First-principles data

DFT-r2SCAN gives TaCo2RhH [P4/mmm] a net magnetic moment μ of 0.19 μ_B/atom.
DFT-HSE06 gives K5As2O4(N3)3 [P1] a calculated VBM–CBM gap of 5.04 eV.
DFT-r2SCAN gives the (001) surface plane of CuGe2P3 [Cc] (remark: may be polar) an E_surf of 0.89 J m⁻².
DFT-r2SCAN predicts that NaLuMgSe3 [R3m] has a r2SCAN high-frequency relative permittivity of 5.06.